Calculated properties

Si(100)-(2×1), with one NH2 and one H on each dimer, and every NH2 on the same side of the row, band of the Si-N stretch of NH2 bonded to Si (3 modes per cell) at the reacting site after the step N-H* + MoO2Cl2 → N-MoO2Cl* + HCl, 1.2 nm² cell | DFT-PBEsol (remark: the product may have lower forms) | mean length of the stretching bonds 1.752 Å
CdTe (F-43m) at a substitutional Br doping level of 4.5×10²⁰ cm⁻³ (Te-site dopant fraction x = 3.12%), ordered neutral dopants, r2SCAN+rVV10 lattice parameters of the pristine host, spin-orbit coupling neglected | DFT-r2SCAN (remark: the same calculation in HSE06 missed its lab check; the sampled k-points may miss some valleys) | rise of the absorption edge (undoped host with as many electrons in jellium) 1.101 eV | optical effective mass (undoped host with as many electrons in jellium) 0.360 m_e | unscreened plasma energy (undoped host with as many electrons in jellium) 1.32 eV
amorphous In-Ga-Zn oxide (In:Ga:Zn = 2:1:3), O atom (bonded to 1 Ga and 2 Zn; 1.62 Å from the defect) at interstitial H (charge +1; as a hydroxyl; nearest metals Ga at 2.2 Å, Zn at 2.4 Å, Zn at 2.6 Å, Ga at 2.9 Å and In at 2.9 Å) | DFT-r2SCAN (remark: such values missed their lab check; a learned potential made the glass; the sign means little, as η is near 1) | quadrupole coupling C_Q of ¹⁷O -3.22 MHz | field-gradient asymmetry η 0.99
OH-terminated α-cristobalite SiO₂(101) with 4.9 single Si-OH groups per nm², band of the Hf-O stretch of OH bonded to Hf (mixed with the bend of OH bonded to Hf; the 2nd highest in wavenumber of 3 such; one mode per cell) at the reacting site before the step Hf-O-H* + InMe3 → Hf-O-InMe2* + CH4 (earlier: HfCl4 binds at O-H and loses Cl as HCl, then H2O replaces the grafted group's Cl with OH, releasing HCl (three times)), A_cell = 1.6 nm² | DFT-PBEsol (remark: not checked against measurements; less sure, as it couples to atoms that were held; rough, from few k-points) | infrared intensity (per cell, summed over both in-plane directions) 52 km/mol
a-In–Ga–Zn–O with cation ratio In:Ga:Zn = 5:1:6, In atom (neighbours O at 2.14, 2.14, 2.17, 2.20, 2.25 and 2.25 Å; nearest metal Zn at 2.89 Å; 5.0 Å from the defect) at an O vacancy holding one H (charge 0; as H on metal; the missing O was bonded to 1 In, 1 Ga and 1 Zn; nearest metals Zn at 1.7 Å, Ga at 1.8 Å, In at 2.3 Å, Zn at 3.4 Å and Zn at 3.5 Å) | HSE06 on r²SCAN geometries (remark: not checked against measurements; a learned potential made the glass; it may ionize in a larger cell; this method's Ga and In couplings were 30 to 70% too small in two measured radicals; the isotropic part lacks core polarization; this form is never the stable one in HSE06) | isotropic ¹¹⁵In hyperfine coupling 85.0 MHz | principal ¹¹⁵In hyperfine value (smallest in size) 79.0 MHz | principal ¹¹⁵In hyperfine value (middle in size) 80.0 MHz | principal ¹¹⁵In hyperfine value (largest in size) 95.0 MHz
β-Si₃N₄(0001) with 6.0 NH₂/nm² and 6.0 NH/nm², band of the symmetric N-H stretch of weakly hydrogen-bonded NH2 bonded to Si (one mode per cell) at the reacting site before the step N-H* + SiCl4 → N-SiCl3* + HCl, A_cell = 1.5 nm² | rev-vdW-DF2 | mean length of the stretching bonds 1.021 Å
Ge, monovacancy adjacent to interstitial F, at the measured lattice, charge 0, spin 1/2, about Cs symmetry, nucleus: Ge with 3 Ge at 2.43 to 2.46 Å and 1 F at 2.80 Å, with the most spin | PBEsol on HSE06 geometries (remark: sensitive to the k-mesh) | net spin on the atom (in its Voronoi cell) 0.371 electrons
near-interface V_O–H defect in the o-HfO₂(100)/a-SiO₂ stack, 0.3 Å deep in the o-phase HfO₂, relative to interface 1 | DFT-HSE06 (remark: one site in one model; the passivant doesn't stay bonded at the defect; its depth differs with its charge) | net spin moment (charge state 0) 1 μB | length of the H atom's shortest bond, to O (charge state 0) 0.961 Å | intrinsic atomic orbital (IAO) charge of the H atom (charge state 0) 0.42 e | largest Hirshfeld spin of one atom, on Si (charge state 0) 0.40 μB